{"formula": "BiTlO₂", "sg": "Pm", "xc": "HSE06 with spin-orbit coupling", "single-axis share of the spin texture at the conduction band minimum in HSE06 [%]": 82, "CBM spin splitting (HSE06) [meV]": 61, "bandgap calculated using HSE06 with SOC [eV]": 2.36, "fraction of the valence-band-edge spin texture along a single axis (HSE06) [%]": 81, "HSE06 spin splitting at the valence band maximum [meV]": 3, "Rashba parameter at the conduction band minimum (HSE06) [eV Å]": 0.91}
{"formula": "Zn₂HgS₃", "sg": "Cc", "xc": "r²SCAN+rVV10", "static dielectric constant": 11.5}
{"formula": "Ba4BiAsO", "sg": "I4mm", "xc": "r²SCAN+rVV10", "average volume per atom [Å³ per atom]": 35.1}
{"formula": "Ni₂Sr₅Se₃", "sg": "Cmmm", "xc": "DFT-r2SCAN", "magnetization M [μB/atom]": 0.00}
{"formula": "BiSn₂K₂As", "sg": "Pmn2₁", "xc": "DFT-r2SCAN", "ρ [g/cm3]": 4.72, "decomposition energy (negative if stable) [meV per atom]": 17, "cohesive energy [eV/atom]": 2.64}
{"formula": "PtCaH₅", "sg": "Immm", "xc": "DFT-r2SCAN", "magnetization M [μB/atom]": 0.00}
{"formula": "CaB2S4", "sg": "I422", "case": "temperature: 300", "xc": "Boltzmann equation in PET-MAD, on a structure that the potential relaxed and DFT didn't", "direction-averaged lattice thermal conductivity at 300 K from the phonon BTE with a machine-learning interatomic potential [W/m·K]": 8.56, "MLIP-BTE lattice thermal conductivity κ_L in the best-conducting direction at 300 K [W/m·K]": 19.17, "lowest directional lattice thermal conductivity at 300 K from the Boltzmann transport equation with a machine-learning interatomic potential [W/m·K]": 3.26, "highest-to-lowest directional ratio of lattice thermal conductivity κ_l at 300 K obtained by solving the BTE with a machine learning potential (MLP)": 5.88, "Tr(κ_L)/3 of the isotope-pure crystal at 300 K from the phonon Boltzmann equation with an ML interatomic potential [W/m·K]": 9.00, "mean ratio of phonon linewidth to phonon frequency at 300 K from the Boltzmann equation with MLIP force constants [%]": 1.3}
{"formula": "RhO₂H", "sg": "R3m", "case": "compare: structure", "xc": "DFT (LDA)", "volume V calculated within the local density approximation (LDA) [Å³ per atom]": 8.84, "LDA-calculated formation enthalpy ΔH_f at 0 K [eV/atom]": -1.146}
{"formula": "RbNaTa2O6", "sg": "Amm2", "xc": "DFT-r2SCAN", "average volume per atom [Å³ per atom]": 12.7}
{"formula": "K4Lu3SbSe8", "sg": "R-3m", "xc": "r²SCAN+rVV10", "ΔE_f [eV/atom]": -1.69}
{"formula": "PbGe2O5", "sg": "C2/c", "xc": "DFT-r2SCAN", "average volume per atom [Å³ per atom]": 12.3}
{"formula": "RbBr3", "sg": "Pnma", "xc": "r²SCAN+rVV10", "average volume per atom [Å³ per atom]": 34.0}
{"formula": "InZnKBrCl₃", "sg": "Pnma", "xc": "DFT-r2SCAN", "magnetization M [μB/atom]": 0.00}
{"formula": "HfS₂", "sg": "P-3m1", "xc": "DFT-HSE06", "theoretical band-gap energy [eV]": 2.07, "lab value": "band gap 2.0 eV (indirect)"}
{"formula": "Ag3B6O10I", "sg": "R3m", "xc": "DFT-r2SCAN", "ΔE_f [eV/atom]": -1.98}
{"formula": "Ta3O7F", "sg": "Amm2", "xc": "r²SCAN+rVV10", "magnetization M [μB/atom]": 0.00}
{"formula": "RbSn2Br5", "sg": "I4/mcm", "xc": "r²SCAN+rVV10", "magnetization M [μB/atom]": 0.00}
{"formula": "WTaHgS₄", "sg": "Amm2", "xc": "DFT-HSE06", "theoretical band-gap energy [eV]": 0.29}
{"formula": "Bi₃SBr₃", "sg": "P2₁/m", "xc": "r²SCAN+rVV10", "ρ [g/cm3]": 6.28, "cohesive energy [eV/atom]": 2.71}
{"formula": "Ta2BS2", "sg": "R-3m", "xc": "r²SCAN+rVV10, from the Fermi surface", "mean plasma frequency [eV]": 4.35}
{"formula": "tetragonal InAgSe₂", "xc": "r²SCAN+rVV10, averaged at 300 K", "mean hole effective mass m_h* [m0]": 0.52}
{"formula": "α-quartz SiO2", "sg": "P3221", "xc": "PBE0", "ΔE_f [eV/atom]": -2.93, "lab value": "formation enthalpy -910.7 kJ/mol, or -3.146 eV/atom (alpha quartz, single crystal, 298.15 K)"}
{"formula": "SnAlIrSc₆", "sg": "P-6", "xc": "DFT-r2SCAN", "ΔE_f [eV/atom]": -0.61}
{"formula": "BiAuTh", "sg": "P-6m2", "xc": "r²SCAN+rVV10", "magnetization M [μB/atom]": 0.00}